Calculated properties

According to r2SCAN+rVV10, K3VCl5 [P63/mcm] has a net moment of 0.0 μB/atom.

According to HSE06, K6HgCl8 [Fm-3m] has a calculated band gap of 4.1 eV.

According to PBE, ZrPCl [P6_3mc, #186] has a density of 3.11 g/cm³, an energy above competing phases of 340 meV/atom and a cohesive energy of 4.87 eV/atom.

According to r2SCAN+U, LiCoF4 [Pnc2, #30] has a density of 3.76 g/cm³ and an energy above competing phases of -18 meV/atom.

According to HSE06, BeGaAsTe [P3m1, #156] has a calculated least direct gap of 1.54 eV.

According to DD-r2SCANH with spin-orbit coupling, RaAgSeF [Cmme, #67] has a calculated band gap of 3.6 eV.

At the r2SCAN level, Zn2NI [I-42d, #122] shows an energy of formation of -0.3 eV/atom.

At the r2SCANh level, TlAs3O8 [P-3] shows a calculated least direct gap of 4.61 eV, a calculated band gap with spin-orbit coupling of 3.62 eV, a density of 5.28 g/cm³ and an energy above competing phases of 7 meV/atom.

According to r2SCAN+rVV10, Ba2SrCl6 [Immm, #71] has a volume of 31 Å³/atom.

At the PBE level, Pt3Ga [P4/mbm, #127] shows a density of 17.71 g/cm³, an energy above competing phases of -39 meV/atom, a cohesive energy of 5.25 eV/atom and a states at Fermi level of 0.58 per eV per atom.

At the HSE06 level, ZnBe(CO3)2 [I-42d, #122] shows a calculated least direct gap of 5.41 eV and a density of 3.01 g/cm³.

At the r2SCAN level, a (1 0 0)-oriented surface of L12 YTl3 shows a surface energy of 0.7 J/m2.